First-principles data

Sr6Pd5O15 (space group #5)
functional: DFT (r2SCAN)
B/G: 2.69
longitudinal wave velocity: 4.96 km s⁻¹
transverse wave speed cT: 2.48 km s⁻¹
Debye sound velocity vD: 2.78 km s⁻¹
Debye characteristic temperature: 345 K
theoretical minimum κL: 0.96 W/(m K)

YCrPaO6 (space group #149)
functional: DFT (r2SCAN)
number of 4d electrons per yttrium atom in filled states: 1.2
yttrium 4d band centre (filled states only, valence band top at zero): -3.28 eV
number of 3d electrons per chromium atom in filled states: 3.9
chromium 3d band centre (filled states only, valence band top at zero): -2.88 eV
number of 6d electrons per protactinium atom in filled states: 1.5
protactinium 6d band centre (filled states only, valence band top at zero): -3.68 eV

Na2Mn2Cl3F3 (space group #155)
functional: r2SCAN+U
average QTAIM charge of Na: 0.91 e
average QTAIM charge of Mn: 1.54 e
average QTAIM charge of Cl: -0.78 e
average QTAIM charge of F: -0.86 e

LaTiSn (space group P4/nmm)
functional: DFT (r2SCAN)
number of 5d electrons per lanthanum atom in filled states: 2.2
occupied La 5d band center relative to the Fermi level: -1.46 eV
number of 4f electrons per lanthanum atom in filled states: 0.1
occupied La 4f band center relative to the Fermi level: -1.15 eV
number of 3d electrons per titanium atom in filled states: 2.8
occupied Ti 3d band center relative to the Fermi level: -1.12 eV

CaRu4Ge6 (space group #121)
functional: DFT (r2SCAN)
density of states at the Fermi level: 0.29 per eV per atom

Ni3GaSn5 (space group #12)
functional: DFT (r2SCAN)
mean Bader atomic volume of nickel: 15.3 Å³
mean Bader atomic volume of gallium: 19.6 Å³
mean Bader atomic volume of tin: 24.7 Å³

Ba3CaSi2 (space group #72)
functional: hybrid DFT (HSE06)
computed electronic band gap: 0.34 eV

CaPt2Zn3 (space group P6/mmm)
functional: DFT (r2SCAN)
ħω_p (intraband, unscreened): 6.32 eV
lowest bare plasma energy over all polarisations: 4.87 eV
lowest bulk plasmon energy: 11.83 eV
LSPR quality factor −ε′/ε″ (λ = 633 nm): 1.8
solar absorptivity of the opaque material: 32 %
light transmittance τv of a 10 nm layer: 51 %

Fe2Pt5Al (space group Pbam)
functional: DFT (r2SCAN)
N_3d(EF) of Fe in states/(eV·Fe atom): 0.80
N_5d(EF) of Pt in states/(eV·Pt atom): 0.23
N_3p(EF) of Al in states/(eV·Al atom): 0.13

MoPt2-type CrNi2
functional: DFT (r2SCAN)
C11: 336 GPa
C12: 150 GPa
C13: 52.5 GPa
C22: 267 GPa
C23: 136 GPa
C33: 360 GPa

CsCrH3 (space group #194)
functional: DFT (r2SCAN)
volume: 18.4 A^3/atom

C12H9BrCl2N2O4 (space group P-1)
functional: r2SCAN + SOC
SOC-corrected r2SCAN band gap: 3.33 eV